First-principles data

Calculations on gaseous c-C5HF7 (name: 1,3,3,4,4,5,5-heptafluorocyclopentene) with ωB97X-D3(BJ) yield a smallest carbon-carbon bond distance of 1.332 Å, a max. bond length d(C-C) of 1.562 Å, a C–H bond length of 1.090 Å, a shortest C–F bond length of 1.321 Å and a longest C–F bond length of 1.355 Å.